{"formula": "BaCuBiS3", "sg": "P21/m", "xc": "HSE06", "calculated energy band gap [eV]": 1.88}
{"formula": "Gd2Li2In", "sg": "P4/mbm", "xc": "r2SCAN", "single-crystal elastic constant C13 [GPa]": 29.07, "single-crystal elastic constant C33 [GPa]": 56.55, "single-crystal elastic constant C44 [GPa]": 28.43, "largest on-site spin moment [μ_B]": 7.587, "ν_VRH": 0.355}
{"formula": "LaCoZn", "sg": "P-62m", "case": "on the lattice of LaIrZn", "xc": "optB86b-vdW", "calculated energy band gap [eV]": 0.00}
{"formula": "Sc2Sn2O7", "sg": "Fd-3m", "xc": "r²SCAN0", "calculated energy band gap [eV]": 5.68}
{"formula": "Bi2Ge3O9", "sg": "P63/m", "case": "-2.4% biaxial strain in the (11-20) plane", "xc": "r²SCAN+D3(BJ)", "reciprocal of the direction-averaged inverse hole effective mass [mₑ]": 1.263, "E(ε) − E(0) [meV per atom]": 7.910, "average of the two in-plane principal stresses (tension taken as positive) [GPa]": -3.435}
{"formula": "K2CdSiTe4", "sg": "Fmm2", "xc": "r²SCAN+rVV10", "effective mass of electrons [mₑ]": 0.51}
{"formula": "MoReTe4", "sg": "P-6m2", "case": "at 4 GPa", "xc": "r²SCAN+rVV10", "change in cell volume [%]": -8.441}
{"formula": "BaTeSe2", "sg": "P4mm", "xc": "HSE06", "formation energy [eV/atom]": -1.13}
{"formula": "Te2O2SeS", "sg": "Pm", "case": "-1% biaxial strain in the (001) plane", "xc": "HSE06+D3", "unit-cell parameter a [angstrom]": 4.371, "cell length b [angstrom]": 3.556, "c-axis length [angstrom]": 7.850, "mass density [g/cm³]": 5.462, "⟨dNN⟩ [angstrom]": 2.121, "d_min(S–first shell) [angstrom]": 2.480}
{"formula": "VFeNi4", "sg": "Cmmm", "xc": "r2SCAN", "remark": "doubtful", "net spin moment [Bohr magnetons per atom]": 0.00}
{"formula": "Fe8Co4SnGe3", "sg": "P-43m", "xc": "r2SCAN", "volume [Å³/atom]": 12.0}
{"formula": "La3Ag2NiGa2Sn", "sg": "Amm2", "xc": "LDA", "DOS within ~0.4 eV of EF [states/eV per atom]": 0.685}
{"formula": "Tl2LiMnH6", "sg": "P-3m1", "case": "at 4 GPa", "xc": "PBEsol", "net spin moment [Bohr magnetons per atom]": 0.20}
{"formula": "Ni2Al3", "sg": "P-3m1", "case": "on the lattice of Rh2Al3", "xc": "HSE06", "calculated energy band gap [eV]": 0.00}
{"formula": "TaCo2", "sg": "Fd-3m", "xc": "rVV10", "lowest zone-center optical phonon frequency (negative if imaginary) [cm^-1]": -48.56}
{"formula": "ScCrW4", "sg": "Cm", "case": "at 1.5 GPa", "xc": "PBEsol", "DOS within ~0.2 eV of EF [states/eV per atom]": 0.709}
{"formula": "Zn3N2", "sg": "P6_3/mmc", "xc": "PET-OMAD-S (machine-learned potential)", "isotropic shear modulus μ (Hill approximation) [GPa]": 59.46, "Young's modulus (Voigt–Reuss–Hill average) [GPa]": 157.2, "single-crystal elastic constant C11 [GPa]": 241.3, "single-crystal elastic constant C12 [GPa]": 133.4, "single-crystal elastic constant C13 [GPa]": 85.79, "single-crystal elastic constant C33 [GPa]": 236.7}
{"formula": "BaTaAs2", "sg": "P63/mmc", "xc": "LDA", "DOS within ~0.2 eV of EF [states/eV per atom]": 0.517}
{"formula": "ScCr2AlO6", "sg": "R3", "xc": "WC", "remark": "doubtful: it includes the strain energy of another functional's geometry", "formation energy [eV/atom]": -2.83}
{"formula": "Li2HfZr3N6", "sg": "Cm", "case": "at 4 GPa", "xc": "HSE06", "unit-cell parameter a [angstrom]": 16.19, "cell length b [angstrom]": 3.213, "c-axis length [angstrom]": 5.568, "mass density [g/cm³]": 6.714, "⟨dNN⟩ [angstrom]": 2.165, "d_min(N–first shell) [angstrom]": 2.089}
{"formula": "ZrSiSe4", "sg": "I41/amd", "xc": "PBEsol", "formation energy [eV/atom]": -0.76}
{"formula": "Na2PbSiSe4", "sg": "I-42m", "xc": "PBEsol", "reciprocal of the direction-averaged inverse hole effective mass [mₑ]": 0.651}
{"formula": "V4GaGe", "sg": "P4/mmm", "xc": "PET-MAD-S 1.6 (machine-learned potential)", "remark": "without LO-TO splitting", "maximum zone-center phonon frequency (no LO-TO splitting) [cm^-1]": 320}
{"formula": "Ba2CdSb2", "sg": "Cmc2_1", "xc": "HSE06", "calculated lowest direct bandgap [eV]": 1.050}
{"formula": "IrPt2Ge4", "sg": "C2/m", "xc": "PET-OMAD-S (machine-learned potential)", "B0 [GPa]": 143}
{"formula": "Ga4NPSb2", "sg": "R3m", "xc": "PET-MAD-S 1.6 (machine-learned potential)", "single-crystal elastic constant C11 [GPa]": 57.55, "single-crystal elastic constant C12 [GPa]": 89.24, "single-crystal elastic constant C13 [GPa]": 42.69, "single-crystal elastic constant C33 [GPa]": 141.8, "single-crystal elastic constant C44 [GPa]": 27.21}
{"formula": "Ta5Ni", "sg": "P63/mmc", "xc": "PBEsol", "remark": "doubtful", "imaginary refractive index (589 nm)": 3.885, "imaginary refractive index (193 nm)": 2.912}
{"formula": "Fe5Co2Ni", "sg": "R3m", "xc": "HSE06", "formation energy [eV/atom]": -0.18}
{"formula": "NbNiGe", "sg": "Pnma", "case": "+1% biaxial strain in the (001) plane", "xc": "r2SCAN", "volume [Å³/atom]": 14.3}
{"formula": "C7H5Br2NO2", "sg": "P-1", "xc": "rVV10", "reciprocal of the direction-averaged inverse hole effective mass [mₑ]": 2.881}
{"formula": "RbMgCuTe2", "sg": "I-4m2", "xc": "OFR2", "effective mass of electrons [mₑ]": 0.19}
{"formula": "gamma′-Co4N", "case": "at 12 GPa", "xc": "PBEsol", "volume [Å³/atom]": 9.5}